{"compound": "tetragonal ordered LiIn0.5Ga0.5S2", "space_group": "I-4", "method": "DFT (r2SCAN)", "atomic volume [Å³ per atom]": 22}
{"compound": "trigonal AgSbSn", "space_group": "P3m1", "method": "DFT (r2SCAN)", "electronic density of states near the Fermi level (within about 0.4 eV) [states/eV per atom]": 0.411}
{"compound": "Ba2InTe4", "space_group": "P21/m", "system": "(100) surface, 7.8 Å film", "method": "hybrid DFT (HSE06)", "remark": "doubtful: it includes the strain energy of another functional's geometry", "surface energy [J/m2]": 0.3}
{"compound": "V3Mo5N8", "space_group": "P-3m1", "system": "As substituting for N (next to 3 Mo and 3 V), 1 in 16", "method": "hybrid DFT (HSE06)", "electronic density of states near the Fermi level (within about 0.4 eV) [states/eV per atom]": 0.346}
{"compound": "monoclinic PtS2Se2Ti", "space_group": "Pm", "method": "hybrid DFT (HSE06)", "theoretical width of the largest electronic gap close to EF [eV]": 1.074, "theoretical energy separation between the highest filled and lowest empty states [eV]": 1.074}
{"compound": "orthorhombic Ge2LaPt", "space_group": "Cmcm", "system": "(001) slab, 8.8 Å thin film", "method": "DFT (PBEsol)", "work function Φ [eV]": 3.9}
{"compound": "monoclinic Ag5AuY6", "space_group": "P2/m", "system": "Zn substituting for Au (Zn_Au), 1-in-4 replacement", "method": "DFT (PBEsol)", "ΔE_sub [eV]": 1.1}
{"compound": "Fe2VW", "system": "film, in (110) orientation,, ~8 Å thick, outermost Fe replaced by Mn", "method": "DFT (PBEsol)", "remark": "doubtful", "magnetization M [μB/atom]": 0.3}
{"compound": "orthorhombic ordered Cd0.2Hg0.8S0.2Se0.8", "space_group": "Imm2", "system": "neutral S self-interstitial (S_i), pure-element reservoirs, 30-atom supercell", "method": "PET-OMAD-S (machine-learned potential)", "formation enthalpy [eV]": 1.1}
{"compound": "tetragonal CuInSn2", "space_group": "P4/mmm", "system": "(110) slab, 11.3 Å thin film", "method": "HSEsol", "theoretical energy band gap [eV]": 0.0}
{"compound": "tetragonal InNi6V", "space_group": "P4/mmm", "system": "neutral N at an interstitial site (N_i), supercell of 32 atoms", "method": "MS-PBEl", "electronic density of states near the Fermi level (within about 0.4 eV) [states/eV per atom]": 0.715}
{"compound": "PdNi3GeSi", "space_group": "P3m1", "system": "(11-20) surface, 5.9 Å film", "method": "AM05", "remark": "doubtful: it includes the strain energy of another functional's geometry", "surface energy [J/m2]": 1.9}